{"compound": "cubic WN", "space_group": "Pm-3m, No. 221", "system": "one Br atom captured by the N monovacancy, Br adjacent to 4 W and 8 N", "method": "r2SCAN", "smallest ħω of the three localized Br modes in a rigid host lattice [meV]": 10, "Br LVM energy (middle of 3 modes, fixed host) [meV]": 42, "highest vibrational mode energy ħω of Br (host atoms fixed) [meV]": 42}
{"compound": "cubic Cu", "space_group": "Fm-3m, No. 225", "system": "Br–vacancy complex, Br coordinated by 12 Cu", "method": "r2SCAN", "smallest ħω of the three localized Br modes in a rigid host lattice [meV]": 13, "Br LVM energy (middle of 3 modes, fixed host) [meV]": 13, "highest vibrational mode energy ħω of Br (host atoms fixed) [meV]": 13}
{"compound": "cubic Ta", "space_group": "Im-3m, No. 229", "system": "Br at an interstitial site, lowest-energy site, Br coordinated by 6 Ta", "method": "r2SCAN", "smallest ħω of the three localized Br modes in a rigid host lattice [meV]": 28, "Br LVM energy (middle of 3 modes, fixed host) [meV]": 28, "highest vibrational mode energy ħω of Br (host atoms fixed) [meV]": 43}
{"compound": "TiAl", "space_group": "P4/mmm", "system": "Br trapped at a vacancy of Al, Br next to 8 Ti and 4 Al", "method": "r2SCAN", "remark": "run without spin, though r2SCAN would give the crystal moments", "smallest ħω of the three localized Br modes in a rigid host lattice [meV]": 9, "Br LVM energy (middle of 3 modes, fixed host) [meV]": 13, "highest vibrational mode energy ħω of Br (host atoms fixed) [meV]": 13}